Compound & Symmetry & Case & Method & Result & expt. \\
\hline
SnCd$_{15}$Ge$_{16}$N$_{32}$ & P1, #1 & - & r2SCANh & calculated band gap with spin-orbit coupling 0.86 eV; density 6.77 g/cm³ & - \\
HgCaF$_{4}$ & P4/mmm, #123 & - & r2SCAN+rVV10 & net moment 0.00 μB per atom & - \\
W$_{3}$Ta & Cmcm, #63 & dilute Cu solute & r2SCAN & heat of solution of Cu 1.96 eV; heat of solution of Cu at saturation 1.96 eV; change of volume by one atom of Cu -4.4 Å³ & - \\
Sc2Se3 & R-3m & - & r2SCAN+D4 & density 4.46 g/cm³; energy above competing phases 68 meV/atom & Sc2Se3 (Sc2S3 type, orthorhombic, Fddd): density = 4.55 g/cm³ (298 K) \\
Mn$_{2}$SrBaO$_{5}$ & Pbam, #55 & - & r2SCAN+U & volume 13.4 Å³ per atom & - \\
chalcopyrite lithium gallium telluride & - & H interstitial & the study of a defect in HSE06 (with r2SCAN's lattice and size correction) & defect's donor level by HSE06, below the conduction-band bottom 1.27 eV; defect's acceptor level by HSE06, above the valence-band top 1.26 eV; defect's deepest level by HSE06, from the nearer band edge 1.26 eV; formation energy of interstitial H⁺ at the valence-band top, from H2 gas, by HSE06 0.76 eV & - \\
PrCoSn2 & P21/m & - & r2SCAN & volume 23.3 Å³ per atom & - \\
Pa$_{3}$CsO$_{2}$N$_{4}$ & C2/m, #12 & - & r2SCAN+rVV10 & density 8.56 g/cm³; energy above competing phases 50 meV/atom; cohesive energy 6.97 eV/atom & - \\
Sc$_{2}$MnMgLi$_{2}$O$_{6}$ & Fddd, #70 & - & r2SCAN+U & density 3.84 g/cm³; energy above competing phases 22 meV/atom & - \\
Y$_{3}$O$_{4}$I & P4/mmm, #123 & - & r2SCAN & volume 18.0 Å³ per atom & - \\
Th$_{5}$La$_{2}$Na$_{2}$ & P$\bar{3}$m1, #164 & - & r2SCAN+rVV10 & volume 33.1 Å³ per atom & - \\
BaAlSi & P4/nmm & - & r2SCAN & volume 30.2 Å³ per atom & - \\